First-principles data

Within r2SCAN, LaCu2In3 [P6/mmm] is found to have a lowest optical-branch frequency at the BZ center (negative for an imaginary mode) of 36.99 cm⁻¹.
VTe2 (vanadium ditelluride) [P-3m1] was studied in r2SCAN+rVV10, where its N(E) within ~0.2 eV of E_F equals 0.737 states/eV per atom, its average Fermi velocity equals 2.434 10⁵ m/s, its spin polarization P close to the Fermi level equals 73.89 % and its maximum atom-resolved spin moment equals 1.623 Bohr magnetons.
BaMg5P4 [P-3m1] was studied in HSE06, where its formation enthalpy equals -0.9 eV per atom.
Sc3Al2N5 [R-3m] (+2% equibiaxial strain in (0001)) was studied in CHGNet 0.3.0+D3(BJ) (machine-learned potential), where its E(ε) − E(0) equals 8.147 meV per atom and its average in-plane normal stress (+ tensile, − compressive) equals 6.360 GPa.
Within r2SCAN, Cs2MoO2S2 [C2/c] is found to have a static relative permittivity of 6.
IrCuGa4 [I422] was studied in LDA, where its N(E) within ~0.2 eV of E_F equals 0.431 states/eV per atom.
KRbLaYTe3S [Pm] was studied in r2SCAN, where its formation enthalpy equals -1.8 eV per atom.
HfSH2 [R3m] (keeping the HfSeH2 lattice) was studied in r2SCAN (remark: without LO-TO splitting), where its top zone-centre optical mode equals 1382 cm⁻¹.
HfNi6Sb [P4/mmm] was studied in PBEsol, where its N(E) within ~0.2 eV of E_F equals 0.478 states/eV per atom, its Hill-averaged shear modulus G_H equals 90.27 GPa, its modulus of elasticity (Hill average) equals 235.0 GPa, its second-order elastic constant C11 equals 294.6 GPa, its second-order elastic constant C12 equals 146.6 GPa and its second-order elastic constant C13 equals 153.3 GPa.
Ag2AlBTe3Se [P1] was studied in LDA, where its conduction-band effective mass equals 0.12 m0.
AgCs2AlF6 [Fm-3m] (keeping the AgTl2AlF6 lattice) was studied in HSE06+BSE, where its binding energy of the first direct exciton equals 2.494 eV and its index of refraction at 589 nm (excitons included) equals 1.624.
Cs2ZrBr5Cl [Cm] was studied in r2SCAN, where its static relative permittivity equals 8.
Within HSE06, Si3CSn2 [Imm2] (remark: without LO-TO splitting) is found to have a top zone-centre optical mode of 542 cm⁻¹.
Within GW (G0W0 from HSE06), LiInTe2 (lithium indium telluride) [P-3m1] (uniaxially strained by +1.5% along [11-20]) is found to have a calculated band-gap energy of 0.9 eV. In the lab, unstrained LiInTe2 (tetragonal, I-42d) shows a band gap of 1.5 eV (direct).
Within LDA, YAuSe2 [R-3m] is found to have a calculated direct gap E_g,dir of 1.694 eV.
Within HSE06, rock-salt magnesium selenide [Fm-3m] (uniaxially strained by +3.6% along [001]) is found to have a calculated direct gap E_g,dir of 3.245 eV. Measurements on unstrained MgSe (zinc blende, F-43m) find a band gap of 4.05 eV (300 K).